Simulation summary

## B2 Nb1 (P6/mmm, #191), chlorine interstitial migration, in the direction of most rapid transport, [001]
r2SCAN + harmonic transition-state theory results
remark: not checked against measurements; the real crystal is probably full of vacancies, unlike this ideal one; the small cell strains the interstitial, raising its energy; the small cell strains the saddle, raising its energy; most of the impurity would be trapped at vacancies, so a measured diffusivity would be lower
log10 diffusivity (m²/s, T = 100 °C): -16.6
log10 diffusivity (m²/s, T = 400 °C): -12.1
log10 diffusivity (m²/s, T = 800 °C): -10.0
activation energy for diffusion from the Arrhenius slope at 400 °C: 0.75 eV
log10 of the diffusion pre-exponential factor D0 (m²/s) at 400 °C: -6.5

## C1 Ti1 (Fm-3m, #225), phosphorus interstitial migration, resting state: P_C + kicked-out C
r2SCAN + harmonic transition-state theory results
remark: not checked against measurements; the lowest interstitial has a host atom off its site, which may take a high barrier to reach; in the undisturbed crystal it would dissolve less, bind to vacancies more strongly and perhaps move faster; a lower path may have been missed; most of the impurity would be trapped at vacancies, so a measured diffusivity would be lower; reaching this path from the most stable site may cost more
log10 diffusivity (m²/s, T = 100 °C): -53.4
log10 diffusivity (m²/s, T = 400 °C): -32.9
log10 diffusivity (m²/s, T = 800 °C): -23.3
activation energy for diffusion from the Arrhenius slope at 400 °C: 3.41 eV
log10 of the diffusion pre-exponential factor D0 (m²/s) at 400 °C: -7.3

## N1 Nb2 (P-31m, #162), fluorine interstitial migration, along [001], the slowest diffusion direction
RPBE + harmonic transition-state theory on rescaled r2SCAN geometries and vibrations results
remark: not checked against measurements; the barrier for three-dimensional diffusion is at rougher settings; one hop wasn't confirmed by a DFT saddle, so a barrier may be higher
log10 diffusivity (m²/s, T = 100 °C): -23.0
log10 diffusivity (m²/s, T = 400 °C): -15.7
log10 diffusivity (m²/s, T = 800 °C): -12.3
activation energy for diffusion from the Arrhenius slope at 400 °C: 1.21 eV
log10 of the diffusion pre-exponential factor D0 (m²/s) at 400 °C: -6.6

## one nitrogen atom introduced into the amorphous W4N structure, average over structural realizations, tunnelling omitted
r2SCAN + harmonic transition-state theory results
remark: not checked against measurements; the glass itself settled at a site, which makes this unsure; the glass itself settled at a saddle, which makes this unsure; exchange with the host's own atoms wasn't searched, and may be easier; for H in metallic glasses such barriers are mostly above the measured ones; a learned potential made the glass; may be off by several orders of magnitude
log₁₀[D(25 °C)/(m²/s)]: -43.0
log₁₀[D(100 °C)/(m²/s)]: -35.6
log₁₀[D(400 °C)/(m²/s)]: -22.6

## Ir1 O2 (P4_2/mnm, #136), helium interstitial migration, along the slowest direction, in the (001) plane
RPBE + harmonic transition-state theory on rescaled r2SCAN geometries and vibrations results
remark: not checked against measurements; rough, as the barrier is comparable to kT
log10 diffusivity (m²/s, T = 100 °C): -27.2
log10 diffusivity (m²/s, T = 400 °C): -18.0
log10 diffusivity (m²/s, T = 800 °C): -13.8
activation energy for diffusion from the Arrhenius slope at 400 °C: 1.51 eV
log10 of the diffusion pre-exponential factor D0 (m²/s) at 400 °C: -6.7

## Ni2Al3 (P-3m1), B migration by the interstitial mechanism, at rest B takes a site of Ni and pushes that atom out, in the fastest direction, within the (001) plane
RPBE + harmonic transition-state theory on rescaled r2SCAN geometries and vibrations results
remark: not checked against measurements; the lowest interstitial has a host atom off its site, which may take a high barrier to reach; in the undisturbed crystal it would dissolve less, bind to vacancies more strongly and perhaps move faster; reaching this path from the most stable site may cost more
log10 diffusivity (m²/s, T = 100 °C): -15.9
log10 diffusivity (m²/s, T = 400 °C): -12.0
log10 diffusivity (m²/s, T = 800 °C): -10.1
activation energy for diffusion from the Arrhenius slope at 400 °C: 0.65 eV
log10 of the diffusion pre-exponential factor D0 (m²/s) at 400 °C: -7.1

## N1 Nb1 (P-6m2, #187), fluorine interstitial migration, in the direction of most rapid transport, [001]
RPBE + harmonic transition-state theory on rescaled r2SCAN geometries and vibrations results
remark: not checked against measurements
log10 diffusivity (m²/s, T = 100 °C): -42.8
log10 diffusivity (m²/s, T = 400 °C): -26.4
log10 diffusivity (m²/s, T = 800 °C): -18.8
activation energy for diffusion from the Arrhenius slope at 400 °C: 2.73 eV
log10 of the diffusion pre-exponential factor D0 (m²/s) at 400 °C: -6.0